First-principles data

Zn₂Hg₂STe₃ [#8], (010) surface plane, 8.7 Å film; hybrid DFT (HSE06); average nearest-neighbour interatomic distance: 2.521 Å; slab thickness between the outermost nuclei: 7.448 Å; minimum distance between any two atoms: 2.269 Å